Calculated properties

With BEEF-vdW on rev-vdW-DF2 geometries, we obtain for an ordered monolayer of the alcohol C10H5F17O (R-OH → RO* + H*, R = 1H,1H,2H,2H-perfluorodecyl, H* on a surface anion) on clean monoclinic HfO2(-111) (grafting density 2.29 molecules/nm², 1 per simulation cell) (remark: not checked against measurements) a reaction energy per molecule (from the uncoated surface and the gas, negative if favourable) of -2.00 eV. With BEEF-vdW on rev-vdW-DF2 geometries, we obtain for an ordered monolayer of the amine C18H39N (R-NH2 → RNH2*, R = octadecyl) on bare Co(0001) (3.81 molecules per nm², 1 per cell) (remark: not checked against measurements) a reaction energy per molecule (from the uncoated surface and the gas, negative if favourable) of -1.18 eV and a work function of the uncoated surface of 5.13 eV.